Compound; Symmetry; Case; Method; Remark; Result
IrBiSe; P21/c; (100) facet, 12.7 Å slab; GGA-PBEsol; -; N(E) within ~0.2 eV of E_F 0.255 states/eV per atom
ordered Cs0.5Rb0.5Te0.5Se0.5; P3m1; antimony at the tellurium position, 1/9 substitution; HSE06 hybrid DFT; -; "net spin magnetic moment per cell 1 Bohr magnetons; largest on-site spin moment 0.447 Bohr magnetons"
Ti4MoBi; C2/m; (010) facet, 6.8 Å slab; r2SCAN+SOC; doubtful: it includes the strain energy of another functional's geometry; surface energy per unit area 1.90 J/m^2
ordered In0.125Ga0.25Al0.625P; Pm; neutral aluminum-on-gallium antisite defect (site 1 of 2), 32-atom cell, chemical potentials of the pure elements; SG4; -; formation energy E_f -0.29 eV
CuGaGe3; P3121; -; r2SCAN meta-GGA; -; average volume per atom 17.6 Å3/atom
Hf2TiSe3Te3; P3m1; antimony at the tellurium position (site 1 of 3), 1/12 substitution; r2SCAN+D3(BJ); -; "a-axis lattice constant 3.770 angstrom; lattice constant c 19.53 angstrom; mean distance between the dopant and its 3 nearest neighbours 2.922 angstrom; volume change per atom -0.578 %"
Ca2LaGa6; P6/mmm; (10-10) surface, 19.1 Å film; GGA-PBEsol; -; N(E) within ~0.2 eV of E_F 0.717 states/eV per atom
ScBi3O6; P21/c; (010) surface, 9.2 Å film; HSE06 hybrid DFT; -; E_vac − E_CBM 2.75 eV